Simulation summary

compound  space group  case  theory  remark  result
rhombohedral Bi2Te3  R-3m  Cu on Bi's site  HSE06 + a hydrogenic model with r2SCAN's band mass  spin-orbit coupling matters here, and is left out; less sure for a partly filled d or f shell; this method missed its lab check  transition level ε(-1/0) measured from the VBM 0.00 eV; transition level ε(-1/0) measured down from the CBM 0.83 eV; transition level ε(-2/-1) measured from the VBM 0.00 eV; transition level ε(-2/-1) measured down from the CBM 0.83 eV
H2(ads) → 2 H(ads) on mixed-terminated (Al/Co) CoAl(110)  -  -  harmonic transition-state theory on optB88-vdW//rev-vdW-DF2  the same calculation in rev-vdW-DF2 missed its lab check on barriers; it probably has a faster way to split; the saddle is mainly another motion than the bond's breaking  log10(k_1/s⁻¹), forward step, T = 200 °C 10.3; log10(k_1/s⁻¹), forward step, T = 300 °C 10.4; log10(k_1/s⁻¹), forward step, T = 400 °C 10.5; common logarithm of the rate constant of the back reaction in s⁻¹ per site, at 300 °C and unit coverages 1.9; base-10 logarithm of the reactive sticking coefficient at 300 °C -1.0
the gas-phase reaction C6H5NH2 + cyclo[OSiH2OSiH2] → C6H5NHSiH2OSiH2OH  -  second reactant: a molecular model of a siloxane ring of two Si; surface modeled: silica  PBE0-D3(BJ)//ωB97X-D3(BJ)  not checked against measurements  molar reaction enthalpy Δ_rH at T = 298 K -98.6 kJ/mol
reaction Mo(PF3)6(gas) + 2 SiH3N(CH3)2(gas) ⟶ MoSi2(solid) + 2 HN(CH3)2(gas) + 6 PF3(gas) + 2 H2(gas)  -  -  ωB97M(2) with measured sublimation enthalpies and rev-vdW-DF2's formation energy of the solid  the same calculation in ωB97M-V missed its lab check  ΔH(298 K) of reaction 1.90 eV